First-principles data

Q: What does ωB97M-V//ωB97X-D3(BJ) give for gaseous MoCl4(OEt) (name: tetrachloro(ethoxo)molybdenum)?
A: The Mo 4d share of the orbital emptied by vertical ionization is 60 %, the Cl 3p share of the orbital emptied by vertical ionization is 37 % and the root-mean-square radius of the orbital emptied by vertical ionization is 1.7 Å.

Q: What does ωB97M-V//ωB97X-D3(BJ) give for gaseous MoCl2(PMe3)2 (name: dichlorobis(trimethylphosphine)molybdenum) (remark: a ground state's spin is unsure)?
A: The Mo 4d share of the orbital emptied by vertical ionization is 75 %, the Cl 3p share of the orbital emptied by vertical ionization is 23 % and the root-mean-square radius of the orbital emptied by vertical ionization is 1.6 Å.

Task: estimate the ωB97M-V//ωB97X-D3(BJ) result for gaseous MoCl(CO)3 (name: tricarbonylchloromolybdenum).
Answer: Mo 4d share of the orbital emptied by vertical ionization 48 %, O 2p share of the orbital emptied by vertical ionization 20 %, C 2p share of the orbital emptied by vertical ionization 14 %, Cl 3p share of the orbital emptied by vertical ionization 10 %, Mo 5s share of the orbital emptied by vertical ionization 5 % and root-mean-square radius of the orbital emptied by vertical ionization 1.9 Å

Q: What does ωB97M-V//ωB97X-D3(BJ) give for gaseous MoO (name: molybdenum monoxide)?
A: The Mo 4d share of the orbital emptied by vertical ionization is 54 %, the O 2p share of the orbital emptied by vertical ionization is 33 %, the share of the orbital emptied by vertical ionization that lies outside the free atoms' occupied shells is 13 % and the root-mean-square radius of the orbital emptied by vertical ionization is 1.5 Å.

Q: What does ωB97M-V//ωB97X-D3(BJ) give for gaseous MoCp(OH)2 (name: (cyclopentadienyl)dihydroxomolybdenum) (remark: a ground state's spin is unsure)?
A: The Mo 4d share of the orbital emptied by vertical ionization is 80 %, the Mo 5s share of the orbital emptied by vertical ionization is 9 %, the C 2p share of the orbital emptied by vertical ionization is 6 % and the root-mean-square radius of the orbital emptied by vertical ionization is 1.4 Å.

Q: What does ωB97M-V//ωB97X-D3(BJ) give for gaseous MoCpCl(CO)3 (name: tricarbonylchloro(cyclopentadienyl)molybdenum)?
A: The Mo 4d share of the orbital emptied by vertical ionization is 58 %, the C 2p share of the orbital emptied by vertical ionization is 15 %, the O 2p share of the orbital emptied by vertical ionization is 14 %, the Cl 3p share of the orbital emptied by vertical ionization is 8 % and the root-mean-square radius of the orbital emptied by vertical ionization is 1.9 Å.

Q: What does ωB97M-V//ωB97X-D3(BJ) give for gaseous Mo(EtCp)(CO)2(NO) (name: dicarbonyl(ethylcyclopentadienyl)(nitrosyl)molybdenum)?
A: The Mo 4d share of the orbital emptied by vertical ionization is 61 %, the C 2p share of the orbital emptied by vertical ionization is 20 %, the O 2p share of the orbital emptied by vertical ionization is 16 % and the root-mean-square radius of the orbital emptied by vertical ionization is 1.8 Å.

Q: What does ωB97M-V//ωB97X-D3(BJ) give for gaseous Mo(PhEt)(CO)3 (name: tricarbonyl(ethylbenzene)molybdenum)?
A: The Mo 4d share of the orbital emptied by vertical ionization is 59 %, the C 2p share of the orbital emptied by vertical ionization is 25 %, the O 2p share of the orbital emptied by vertical ionization is 13 % and the root-mean-square radius of the orbital emptied by vertical ionization is 1.9 Å.

Q: What does ωB97M-V//ωB97X-D3(BJ) give for gaseous MoCl3(OEt) (name: trichloro(ethoxo)molybdenum)?
A: The Mo 4d share of the orbital emptied by vertical ionization is 60 %, the Cl 3p share of the orbital emptied by vertical ionization is 30 %, the O 2p share of the orbital emptied by vertical ionization is 6 % and the root-mean-square radius of the orbital emptied by vertical ionization is 1.7 Å.